Calculated properties

BaPt3Au2 in P6/mmm was studied in DFT-r2SCAN, where its lowest plasmon energy equals 23.32 eV and its width of the hyperbolic region equals 0.00 eV.
Within DFT-r2SCAN, Mn3Al in I4/mmm is found to have a lowest plasmon energy of 16.81 eV and a width of the hyperbolic region of 0.00 eV.
Within DFT-r2SCAN, chromium germanium carbide MAX phase in P6₃/mmc is found to have a lowest plasmon energy of 19.28 eV and a width of the hyperbolic region of 0.00 eV.
InPdTb in P6̄2m was studied in DFT-r2SCAN, where its lowest plasmon energy equals 12.11 eV and its width of the hyperbolic region equals 0.00 eV.
Ni₃B (trinickel boride) in Cmcm was studied in DFT-r2SCAN, where its lowest plasmon energy equals 19.76 eV.
Co5Al4Si in P4/mmm was studied in DFT-r2SCAN, where its lowest plasmon energy equals 20.85 eV and its width of the hyperbolic region equals 0.00 eV.
Al₁₆Hf₆Pt₇ in Fm3̄m was studied in DFT-r2SCAN, where its lowest plasmon energy equals 17.84 eV.
HgSbP in P3m1 was studied in r2SCAN+rVV10, where its lowest plasmon energy equals 14.94 eV and its width of the hyperbolic region equals 0.00 eV.
Within DFT-r2SCAN, Hf5AgSn3 in P63/mcm is found to have a lowest plasmon energy of 15.81 eV and a width of the hyperbolic region of 0.00 eV.
P₄Re₃ in C2/m was studied in DFT-r2SCAN, where its lowest plasmon energy equals 23.12 eV and its width of the hyperbolic region equals 0.00 eV.
C₂UV in Pnma was studied in DFT-r2SCAN, where its lowest plasmon energy equals 9.89 eV and its width of the hyperbolic region equals 0.00 eV.
L10 silver antimony telluride was studied in r2SCAN+rVV10, where its lowest plasmon energy equals 6.04 eV.